{"compound": "Cs2Tl2NiPdSe4", "space_group": "Pmm2, no. 25", "method": "HSE06", "ΔEf [eV atom⁻¹]": -0.71}
{"compound": "Hf3Au5", "space_group": "P4/mmm", "method": "BEEF-vdW", "ΔEf [eV atom⁻¹]": -0.46}
{"compound": "WCr2PtP", "space_group": "P4/mmm", "method": "TM", "ΔEf [eV atom⁻¹]": 0.64}
{"compound": "HfZrGe2O8", "space_group": "C2/m", "method": "revTPSS", "remark": "doubtful: it includes the strain energy of another functional's geometry", "ΔEf [eV atom⁻¹]": -2.49}
{"compound": "Ni4AgCu", "space_group": "Amm2, no. 38", "method": "vdW-DF-C09", "remark": "doubtful: it includes the strain energy of another functional's geometry", "ΔEf [eV atom⁻¹]": 0.20}
{"compound": "FeMnPt4Ni4", "space_group": "P4mm", "method": "r2SCAN", "remark": "not the ground state", "ΔEf [eV atom⁻¹]": -0.22}
{"compound": "SrPdCuAsSb", "space_group": "P4/nmm, no. 129", "method": "r2SCAN+SOC", "ΔEf [eV atom⁻¹]": -0.70}
{"compound": "Pd5PbP", "space_group": "P4/mmm", "method": "WC", "remark": "doubtful: it includes the strain energy of another functional's geometry", "ΔEf [eV atom⁻¹]": -0.42}
{"compound": "ordered SnTe0.25S1.75", "space_group": "P3m1, no. 156", "method": "MACE-MPA-0+D3(BJ) (machine-learned potential)", "ΔEf [eV atom⁻¹]": -0.47}
{"compound": "ordered ZrS1.5Se0.25Te0.25", "space_group": "P3m1, no. 156", "method": "vdW-DF-cx", "remark": "doubtful: it includes the strain energy of another functional's geometry", "ΔEf [eV atom⁻¹]": -1.70}
{"compound": "Mg2RuAl", "space_group": "P6_3/mmc, no. 194", "method": "TM", "ΔEf [eV atom⁻¹]": -0.12}
{"compound": "ScZr2NbC4", "space_group": "P-1, no. 2", "method": "r2SCAN", "ΔEf [eV atom⁻¹]": -0.92}